Ti₂CN (space group P4/mmm) by DFT-PBE (remark: doubtful: it includes the strain energy of another functional's geometry) => formation energy from the elements -1.32 eV atom⁻¹
MnP-type PdSi (space group Pnma) by DFT-PBE => formation energy from the elements -0.50 eV atom⁻¹; vs experimental value: formation enthalpy = -54 kJ/mol, or -0.28 eV/atom
Ga₂Al₂PN₃ (space group Fmm2) by PET-OMat-S (machine-learned potential) => formation energy from the elements -0.69 eV atom⁻¹
KNaPb₇ (space group P3m1) by PET-OMAD-S (machine-learned potential) (remark: doubtful: it relaxed to a cell whose proportions differ from the given one's by over 8%) => formation energy from the elements -0.07 eV atom⁻¹
In₃GaO₆ (space group R3) by SevenNet-l3i5 (machine-learned potential) => formation energy from the elements -1.61 eV atom⁻¹
LaIn₂Ga₄ (space group Cmm2) by DFT (LDA) (remark: doubtful: it includes the strain energy of another functional's geometry) => formation energy from the elements -0.33 eV atom⁻¹
GaAlB₄N₆ (space group P3m1) by MACE-MPA-0 (machine-learned potential) => formation energy from the elements -0.77 eV atom⁻¹
Pb₂SeSO₆ (space group Pm) by optB88-vdW => formation energy from the elements -1.21 eV atom⁻¹
Ir₄C (space group Pm-3m) by PET-OMat-S (machine-learned potential) => formation energy from the elements 0.65 eV atom⁻¹
SnGeSi₁₄ (space group Cm) by DFT-PBE (remark: doubtful: it includes the strain energy of another functional's geometry) => formation energy from the elements 0.05 eV atom⁻¹
Ni2P2S3Te3 (space group Cm) by DFT (LDA) (remark: doubtful: it includes the strain energy of another functional's geometry) => formation energy from the elements -0.15 eV atom⁻¹
BaSrHfZrO6 (space group P2/m) by DFT-PBE => formation energy from the elements -3.29 eV atom⁻¹